{"compound": "reaction Ti(CH3NCH2)(N(CH3)2)* → Ti(N(CH3)2)* + CH3NCH2* on Si-terminated C54-TiSi2(111)", "method": "RPBE//rev-vdW-DF2", "remark": "this method puts whole depositions too far uphill", "Δ_rE for separately adsorbed species [eV]": -0.33}